Within PBE0-D3(BJ)//ωB97X-D3(BJ), the reactant complex of the gas-phase reaction HfCp2Cl2 + HOSiH2OSiH2OH → Hf(OSiH2OSiH2OH)CpCl2 + CpH (singlet; second reactant: a molecular model of a pair of neighbouring silanols; surface modeled: silica) (remark: not checked against measurements) is found to have a H − H(separated reactants) at 298 K of -47.9 kJ/mol.
The etch step *ReCl3 + *Cl → ReCl4(g) (the Re is an adatom, and takes Cl from the terrace) on Re(0001) with a terrace Cl density of 1.0 per nm² (1.05 nm² cell) was studied in r2SCAN+rVV10, where its atomic charge of the reacting Cl atom at the transition state from Bader analysis equals -0.53 e.
The band of the torsion of OH bonded to Hf (mixed with the Hf-O stretch of OH bonded to Hf; one mode per cell) at the reacting site before the step OH* + CF3COOH → O2CCF3* + H2O on hydroxylated m-HfO2(-111) (2.3 terminal OH and 2.3 μ-OH per nm²) (1.3 nm² cell) was studied in DFT-PBEsol (remark: such values missed their lab check in r2SCAN+rVV10), where its band position (harmonic approximation) equals 537 cm-1.
Within HSE06 on r2SCAN+rVV10 geometries, Pca2_1 Hf0.5Zr0.5O2:V with 12.5% V and 3.12% charge-compensating vacancies, both on the cation sublattice (stress-free, one quasi-random Zr14Hf13V4O64 cell, uniform polarization reversal through the tetragonal structure) (remark: not checked against measurements; the tetragonal structure is distorted; the reversed state isn't stable) is found to have a barrier to reach the tetragonal phase of 10.4 meV per formula unit.
Within DFT-r2SCAN, Y_i in amorphous Al2O3 (charge +3, mean over cells) (remark: not checked against measurements; a learned potential made the glass; a lower path may be missing) is found to have a barrier to diffuse 10 Å from its lowest-energy site of 4.97 eV.
the gas-phase dissociation MoO2(OEt)⁻ → MoO2⁻ + OEt was studied in ωB97M-V//ωB97X-D3(BJ) (remark: not checked against measurements; a structure keeps a stray imaginary mode), where its energy of dissociation at 0 K equals 4.21 eV.
Within DFT-HSE06, wurtzite GaN containing 4.17 at.% lanthanum relative to total cations (stress-free, one quasi-random Ga46La2N48 cell) (remark: not checked against measurements) is found to have a c-axis longitudinal speed of sound under open-circuit conditions of 7.79 km/s.
An O atom (bonded to C, and to 2 Mo of the surface; one of 2 alike) of intact adsorbed tricarbonyl(2,3-dimethylbutadiene)ruthenium on bare Mo(110) (coverage 0.89 per nm²) was studied in RPBE ΔSCF on r2SCAN+rVV10 geometries (remark: its lab check passed, but had no case like this; at best metastable, as a reacted form is lower), where its O 1s BE (vs. E_F, one-point calibration to experiment) equals 531.36 eV.
A vacancy of O in HfZrO4 [Pc] (polar orthorhombic phase, Hf and Zr in alternate (001) planes, charge -1, spin 1/2, on the O site with 2 Hf and 2 Zr at a mean 2.19 Å, about C1 symmetry, nucleus: Zr with 6 O at 2.10 to 2.26 Å, 3.33 Å from the atom with the most spin) was studied in DFT-HSE06, where its N↑ − N↓ in the atom's Voronoi cell equals 0.198 electrons, its l = 0 projected spin population in the atom's PAW sphere equals 0.012 electrons, its PAW-sphere p spin population of the atom equals 0.001 electrons, its d contribution to the site's PAW-sphere spin magnetisation equals 0.116 electrons and its f component of the site's PAW-sphere spin magnetisation equals 0.001 electrons.
The reaction [C2H3O2]* + Ru(tmm)(CO)3 → [C2H3O2]Ru(tmm)(CO)2* + CO (Ru(tmm)(CO)3 = tricarbonyl(trimethylenemethane)ruthenium) at a full inhibitor layer of acetic acid (bound by AcOH + OH* → C2H3O2* + H2O; 5.4 per nm²) on a-Al2O3 with an OH site density of 7.2 sites/nm² (1.11 nm² cell, gas at 10 Pa) was studied in transition-state theory on rev-vdW-DF2//r2SCAN+rVV10 (remark: not checked against measurements; an unconfirmed saddle; one patch of a glass that a learned potential made; the reference layer relaxed to a lower form; the slab has a lower form; with estimated vibrations), where its Arrhenius activation energy of the reaction from the adsorbed state at 250 °C equals 1.69 eV, its log10 k_fwd (k_fwd in s⁻¹, adsorbed reactant) at 250 °C equals -4.3, its decadic logarithm of the reverse reaction rate constant, k in s⁻¹, at 250 °C equals 6.0 and its log10 of the reaction probability per surface collision at 250 °C equals -18.8.
a Pca2_1 ZrO2 (101) slab in vacuum (8 cation layers) (polar axis c, with 5 H2O taken up on each face per 37 Å² cell) was studied in r2SCAN+rVV10 (remark: not checked against measurements; it may have no barrier to the lower form; only metastable), where its mean Bader charge of H2O bound to no cations (at the polarization's negative face) equals 0.00 e, its mean M–(μ_1-H2O) distance on the P− side equals 2.25 Å and its average net Bader charge of 1-fold cation-coordinated H2O at the negative polar surface equals -0.02 e.
Within r2SCAN+rVV10, palladium (111) surface, bare before adsorption, with 7.6 × 10¹⁴ H atoms/cm² adsorbed (0.79 nm² cell) (remark: its electronic state is in doubt; r2SCAN+rVV10's magnetism here may be an artefact) is found to have a total number of ruptured back bonds in the cell of 0.0.
wurtzite-structure AlN containing 8.33 at.% zinc and 8.33 at.% tin relative to total cations (stress-free, one quasi-random Al40Zn4Sn4N48 cell, single domain) was studied in DFT-PBEsol (remark: not checked against measurements), where its elastic stiffness coefficient c11 (Voigt notation) equals 347 GPa, its elastic stiffness coefficient c12 (Voigt notation) equals 131 GPa, its elastic stiffness coefficient c13 (Voigt notation) equals 105 GPa, its elastic stiffness coefficient c33 (Voigt notation) equals 329 GPa and its elastic stiffness coefficient c44 (Voigt notation) equals 97 GPa.
Within DD-RSH-CAM, a sulfur-for-fluorine substitution (SF) in alpha-AlF3 [R-3c] (remark: this method missed its lab check on levels) is found to have a free-to-bound emission linewidth at 300 K (hole capture in charge state -1) of 0.84 eV.
A Ga atom (neighbours O at 1.79, 1.83 and 1.88 Å; nearest metal Zn at 3.03 Å; 1.58 Å from the defect) with the most spin in its sphere at an O vacancy (charge +1; the missing O was bonded to 1 Ga and 3 Zn; nearest metals Ga at 1.6 Å, Zn at 2.0 Å, Zn at 2.2 Å, Zn at 2.3 Å and Zn at 3.2 Å) in amorphous Ga-Zn oxide (Ga:Zn = 1:2) was studied in DFT-r2SCAN (remark: a learned potential made the glass; this form is never the stable one in HSE06), where its site-projected s spin magnetisation (PAW sphere) equals 0.087 electrons, its atomic p spin population (PAW sphere) equals 0.110 electrons and its l = 2 spin population in the atom's PAW augmentation sphere equals 0.008 electrons.
Within rev-vdW-DF2, the band of the antisymmetric deformation of SiH3 bonded to Ge (2 modes per cell) at the reacting site before the step SiH3* → SiH* + H2(g) (at two bonded surface atoms (Ge-SiH3 and Ge-H)) on otherwise hydrogen-terminated Ge(110) surface (1.4 nm² cell) is found to have an intensity-weighted average harmonic wavenumber of 901 cm-1.